## reaction Ni(iPr-amd)2* → Ni(iPr-amd)* + iPr-amd* on Ni/Si-terminated NiSi(111) precovered with 0.6 iPr-amd per nm², 1.54 nm² cell, iPr-amd: N,N'-diisopropylacetamidinate
RPBE//rev-vdW-DF2 results
remark: the surface itself rearranges; the layer rearranges into a higher form than its reference, and a lower one may exist; DFT didn't follow the whole path; the reactant is unbound in this method, so this means little
activation barrier from the adsorbed reactant: 1.12 eV

## quartz (SiO2) (space group P3221, No. 154), Al-S pair (Al_Si–S_O), ground-state configuration in each charge state
DD-r2SCAN results
remark: not checked against measurements
lowest principal value of the elastic dipole (positive if it expands the crystal) (charge -1, Fermi level at the valence band top): 3.0 eV
middle principal value of the elastic dipole (positive if it expands the crystal) (charge -1, Fermi level at the valence band top): 5.3 eV
highest principal value of the elastic dipole (positive if it expands the crystal) (charge -1, Fermi level at the valence band top): 12.5 eV

## rock salt MgO, Na-Na pair (Na_Mg–Na_Mg), charge 0, spin 1, about D2h symmetry, nucleus: Mg with 6 O at 2.03 to 2.12 Å, 2.05 Å from the atom with the most spin, mean of 4 alike
DFT-HSE06 results
remark: HSE06, which gave the structure, may spread the hole too far; the isotropic part lacks core polarization
principal ²⁵Mg hyperfine value (smallest in size): 2.08 MHz
principal ²⁵Mg hyperfine value (middle in size): 2.86 MHz
principal ²⁵Mg hyperfine value (largest in size): 2.87 MHz

## beta-Si3N4, interstitial C atom (C_i), in the q = -2 charge state
DFT-HSE06 results
distance from C to N (the nearest N): 1.49 Å
stretching force constant between C and N (the nearest N): 19.5 eV/Å²
distance from C to Si (the 2 nearest Si): 1.80 Å
stretching force constant between C and Si (the 2 nearest Si): 18.0 eV/Å²
distance from C to Si (the 3rd nearest Si): 1.83 Å
stretching force constant between C and Si (the 3rd nearest Si): 15.1 eV/Å²

## SiMe3Cl adsorbed on hydroxylated α-Al2O3(1-102), with 4.1 terminal OH and 4.1 bridging OH per nm², coverage 0.82 per nm², reacted: split into SiC3H9 (on O) and Cl (on Al), 1 Si-Cl bond opened
ωB97M-V//r2SCAN+rVV10 results
remark: not checked against measurements; other products may be lower
reactive adsorption energy from the gas (negative if exothermic): -1.87 eV

## H–Si(110) (one H on each surface Si), ordered monolayer of the alkene C12H7F17 (Si-H* + R-CH=CH2 → Si-CH2CH2R*, R = 1H,1H,2H,2H-perfluorodecyl)
BEEF-vdW on rev-vdW-DF2 geometries results
remark: this kind of calculation missed its lab check
packing density with the lowest energy per molecule (out of 2.39 and 3.19): 3.19 molecules/nm²

## ordered In0.25Al0.75P (space group P-43m, No. 215), Ge-for-In substitution (Ge_In), alloy with ordered site occupancies
DD-RSH-CAM results
distance from the Ge atom to its nearest neighbour, P (charge +1): 2.36 Å
displacement of the Ge atom from the lattice site (charge +1): 0.02 Å
distance from the Ge atom to its nearest neighbour, P (charge 0): 2.41 Å
displacement of the Ge atom from the lattice site (charge 0): 0.02 Å

## Ag segregant at the Ta-terminated Mo(110)/WC-type TaN(0001) coincidence interface, area per solute 1.05 nm², supercell with 15:14 surface cells, rotation angle 0.4°, in-plane strains in TaN of 1.4% and -0.7%
DFT-PBEsol results
remark: the same calculation in r2SCAN missed its lab check; an idealized interface, with no sites tried inside the TaN
Rice-Wang change in the work of separation per solute atom (negative if embrittling) (solute on the TaN fracture surface): -1.60 eV

## C (space group Fd-3m, No. 227), substitutional Pd dopant (Pd_C), total magnetic moment 0 μB for q = +2 and 1 μB for q = +1
HISS results
remark: such values missed their lab check
vertical emission energy if radiative (electron capture at charge +2): 4.59 eV
vertical photoionization energy (electron release from charge +1): 5.21 eV
vertical emission energy if radiative (hole capture at charge +1): 0.81 eV
vertical photoionization energy (hole release from charge +2): 1.43 eV

## non-crystalline In2O3, O atom (bonded to 4 In; 2.83 Å from the defect) at interstitial H (charge +1; as a hydroxyl; nearest metals In at 2.6 Å, In at 2.7 Å, In at 2.8 Å, In at 2.9 Å and In at 2.9 Å)
HSE06 on r2SCAN geometries results
remark: such values missed their lab check; a learned potential made the glass
quadrupole coupling C_Q of ¹⁷O: -1.12 MHz

## the (32-54) twin boundary in WC-type TaN
LDA + Landauer transport results
remark: the same calculation in r2SCAN missed its lab check on pure metals' clean boundaries; sensitive to the cell, as the crystal has few channels; its magnetic state is unsure
specific resistance: 32.5 fΩ m²
mean electron reflection probability: 57.8 %
Landauer conductance per area: 0.01781 ×10¹⁵ S/m²

## isolated Co adatom on Mo(110) with 25% Pt in the top layer
transition-state theory on RPBE with r2SCAN+rVV10's prefactor results
remark: not checked against measurements; functionals disagree on its spin; the added element's arrangement is assumed
rate per path of hopping in the easiest direction (25 °C): 12 s⁻¹
rate per path of hopping in the easiest direction (100 °C): 2700 s⁻¹
rate per path of hopping in the easiest direction (250 °C): 1.3e+06 s⁻¹
rate per path of hopping in the easiest direction (400 °C): 3.9e+07 s⁻¹

## F/H-terminated GaN(10-10) (F on every top Ga, H on every top N) with 8.1 HF nm⁻² adsorbed, 0.99 nm² supercell
r2SCAN+rVV10 results
remark: a rebuilt layer, which a real surface needn't reach
mean Bader charge (added F bonded to 1 Ga): -0.74 e
mean F-Ga bond length (added F bonded to 1 Ga): 1.789 Å

## bare Rh(111), ordered monolayer of the thiol C11H24S (R-SH → RS* + ½ H2, R = undecyl), 5.36 molecules per nm², 1 per cell
BEEF-vdW on rev-vdW-DF2 geometries results
remark: not checked against measurements
reaction energy per molecule (from the uncoated surface and the gas, negative if favourable): -2.22 eV
work function of the uncoated surface: 5.36 eV

## zircon (ZrSiO4), H-H pair (H_i–H_i), charge -1, spin 1/2, about C1 symmetry, nucleus: Si with 4 O at 1.61 to 1.64 Å, 3.69 Å from the atom with the most spin
PBEsol on HSE06 geometries results
remark: this charge is never the stable one; the isotropic part lacks core polarization
isotropic ²⁹Si hyperfine coupling a: -2.18 MHz
axial ²⁹Si hyperfine coupling b (A∥ = a + 2b): -0.67 MHz

## restructured, hydroxylated tetragonal-phase SrTiO3(001) slab, SrO-terminated, with OH bridging pairs of Sr and lattice OH, 0.8 OH per square nanometre swapped for F, 1.21 nm² supercell
r2SCAN+rVV10 results
shift of the vacuum level from the unmodified surface (against the potential deep in the slab): 0.28 eV

## GaN:Mg,Hf (16.7 and 16.7 cat%, respectively), layered hexagonal structure with the layers fixed flat, epitaxially strained to the (0001) plane of the wurtzite phase at +2% biaxial strain, single Ga32Mg8Hf8N48 SQS
r2SCAN+rVV10 results
effective coordination number of N: 3.6
mean bond length of N: 1.958 Å

## a single Ti adatom on Ta(110) under 1.5% of biaxial tension
r2SCAN+rVV10 results
remark: this method missed its lab check on metal adatoms; functionals disagree on its spin
adsorption energy from the free atom (negative if bound): -4.626 eV

## hydroxylated anatase TiO2(001) at a terminal OH coverage of 4.7 nm⁻², N atom (in C8H26N4Zr; bonded to 2 C and Zr; one of 2 alike) of reacted Zr(NMe2)4 (turned into C8H26N4Zr (with H2 from the slab, on O)), 0.78 nm⁻² coverage
HSE06 ΔSCF on r2SCAN+rVV10 geometries results
remark: not checked against measurements; the real surface's full reconstruction is left out; other products may be lower
core-level N 1s binding-energy shift (relative to N bonded to 2 C and Zr in gaseous Zr(NMe2)4): 0.31 eV

## thermal ALD of TiSi2 on Si/Ti-terminated C54-TiSi2(131) (axes a < b < c) from Ti(CH3CH(CH3)O)4, then Si2H6, doses: 10 Pa for 2 s then 100 Pa for 10 s, with 5 s purges
a mean-field microkinetic model on RPBE//rev-vdW-DF2 (worse than guessing on published processes) results
remark: this model missed its lab check; growth from the precursor alone may be false; the model has no sink for the precursor's carbon, so any that stays limits growth; saturation is unsure, as dense layers rebuild the surface; no growth of TiSi2, with solid SiC favoured; that may be false, as this functional puts deposition too far uphill; the precursor alone deposits more if its residues can form a compound
net Si growth per cycle (300 °C): 0.00 atoms/nm²
net Ti growth per cycle (300 °C): 0.00 atoms/nm²
net Si growth per cycle (400 °C): 0.00 atoms/nm²
net Ti growth per cycle (400 °C): 0.00 atoms/nm²

## a-InZnO (In:Zn = 1:1), Zn atom (bonded to 5 O; 3.56 Å from the defect) at an O vacancy with one H 4.2 Å away (charge +1; as H on metal; the missing O was bonded to 3 In and 1 Zn; the metals nearest to the vacant site are In at 2.0 Å, In at 2.3 Å, In at 2.5 Å, Zn at 2.6 Å and Zn at 2.6 Å)
HSE06 on r2SCAN geometries results
remark: such values missed their lab check; a learned potential made the glass; the sign means little, as η is near 1
quadrupole coupling C_Q of ⁶⁷Zn: -11.0 MHz

## layered hexagonal ZnO doped with 8.33 cat% Mn, held flat, stress-free, Zn44Mn4O48 SQS supercell, one configuration
DFT-PBEsol results
remark: not checked against measurements
lattice constant a: 3.422 Å
lattice constant c: 4.487 Å

## baddeleyite-type HfO2, La-W pair (La_Hf–W_Hf), charge 0, spin 1/2, about C1 symmetry, nucleus: La with 7 O at 2.25 to 2.44 Å, part of the defect, 3.36 Å from the atom with the most spin
PBEsol on HSE06 geometries results
remark: hardly checked against measurements for such a metal; the isotropic part lacks core polarization
isotropic ¹³⁹La hyperfine coupling a: 15.8 MHz
axial ¹³⁹La hyperfine coupling b (A∥ = a + 2b): 1.74 MHz

## Si at the Σ19 (331)[1-10] symmetric-tilt GB of fcc Al, solute in place of Al, solute density per area 5.75 nm⁻²
LAK + Landauer transport results
remark: the same calculation in r2SCAN missed its lab check on pure metals' clean boundaries; may not be converged
specific resistance added to the clean boundary's: 0.014 fΩ m²
specific resistance: 0.397 fΩ m²
mean electron reflection probability: 34.8 %
Landauer conductance per area: 0.8771 ×10¹⁵ S/m²

## monoclinic ZrO2 (-111) slab, initially bare and then modified by exchanging O for 2 Cl (0.8 per nm²), recoil ejection of Cl from the surface, primary knock-on atom Cl, 0.16 Å deeper than the outermost atom, 2 Cl–Zr bonds to the slab, directed along the normal toward vacuum, 1.33 nm² cell, 0 K
HSE06 on r2SCAN geometries results
remark: not checked against measurements
frozen-atom removal energy (to take neutral Cl far away with every atom frozen): 5.40 eV

## NH2 adsorbed on the Ru(0001) surface precovered with 5.9 × 10^14 Cl atoms/cm², supercell area of 1.02 nm²
rev-vdW-DF2 results
net Bader charge on the adsorbate: -0.28 e
work function change on adsorption: -0.21 eV
highest harmonic wavenumber of the adsorbate: 3413 cm-1

## gas-phase ligand-exchange reaction Rh(acac)(1,5-cod) + SiCl4 → Rh(1,5-cod)Cl + SiCl3OC(CH3)(CHC(CH3)(O)), acac: acetylacetonate, cod: 1,5-cyclooctadiene
ωB97X-D3(BJ) results
transition-state entropy at 298 K and 1 bar (relative to the separated reactants, singlet path, step 2 of 2): -187.2 J/(mol K)
zero-point contribution to the transition-state enthalpy (relative to the separated reactants, singlet path, step 2 of 2): 2.6 kJ/mol

## the gas-phase protolysis SiCl2(OH)2 + H2O → SiCl(OH)3 + HCl
transition-state theory with Eckart tunneling on PBE0-D3(BJ)//ωB97X-D3(BJ) results
remark: the same calculation in ωB97M-V missed its lab check on rates; part of the path wasn't followed, so the barrier may be higher
log10 of the rate constant in cm³ molecule⁻¹ s⁻¹ (100 °C, high-pressure limit): -21.7
log10 of the rate constant in cm³ molecule⁻¹ s⁻¹ (200 °C, high-pressure limit): -20.2
log10 of the rate constant in cm³ molecule⁻¹ s⁻¹ (300 °C, high-pressure limit): -19.2
log10 of the rate constant in cm³ molecule⁻¹ s⁻¹ (400 °C, high-pressure limit): -18.4

## a-InGaZnO (In:Ga:Zn = 4:1:1), O atom (bonded to 2 In, 1 Ga and 1 Zn at 1.82 to 2.30 Å), sample 6, generated by quenching, no defect introduced
HSE06 on r2SCAN geometries results
remark: such values missed their lab check; a learned potential made the glass
quadrupole coupling C_Q of ¹⁷O: -1.89 MHz

## ZrO2 in the tetragonal P42/nmc phase with 6.25% yttrium and 3.12% tungsten substitution on the cation sublattice, stress-free, Zr29Y2WO64 SQS supercell, one configuration
r2SCAN+rVV10 results
remark: not checked against measurements
shortest edge of the pseudocubic cell: 5.095 Å
middle edge of the pseudocubic cell: 5.114 Å
longest edge of the pseudocubic cell: 5.191 Å

## inward diffusion of H at the Si-terminated hexagonal MoSi2(10-11) surface, 1.4 H nm⁻², initial state: lowest-energy site ≤ 2.15 Å deep, final state: lowest-energy site 2.15–4.3 Å deep
BEEF-vdW on rescaled rev-vdW-DF2 geometries results
remark: not checked against measurements; not the effective barrier, as the route passes a lower minimum that would trap the atom
energy of the saddle point relative to the starting site (without zero-point energy): 0.49 eV

## 1T-HfS2 (space group P-3m1), Ba on Hf's site
DD-RSH-CAM results
transition level above valence band (+2/0): 0.84 eV
transition level below conduction band (+2/0): 1.22 eV